Calculated properties

compound & case & method & remark & log10 of net reaction events per site per second at 150 °C, disregarding competing reactions & log10 of net reaction events per site per second at 250 °C, disregarding competing reactions & log10 of net reaction events per site per second at 350 °C, disregarding competing reactions \\
\hline
a-HfO$_2$ with an OH site density of 6.7 sites/nm² & reaction [C6H6N]* + HfCp(OMe)3 → OMe* + [C6H6N]Hf(C5H5)(OMe)2 (HfCp(OMe)3 = (cyclopentadienyl)trimethoxohafnium) at a full inhibitor layer of aniline (bound by aniline + OH* → C6H6N* + H2O; 4.2 per nm²), less one molecule per cell,, cell footprint 1.19 nm², gas pressure set to 10 Pa & transition-state theory on ωB97M-V//r2SCAN+rVV10 & not checked against measurements; from a constrained structure, not a true saddle; in the adsorbed product the ligand only bridges to the surface; one patch of a glass that a learned potential made; the products lie above the transition state; with estimated vibrations & -6.5 & -7.1 & -7.5 \\